Computed values

| Compound | Space group | Theory | Cell volume per atom [A^3/atom] |
|---|---|---|---|
| OZn$_{2}$ | P2$_{1}$ | r2SCAN | 13.0 |
| Ba$_{2}$CoCu$_{2}$N$_{2}$ | Cmce | PBEsol | 19.2 |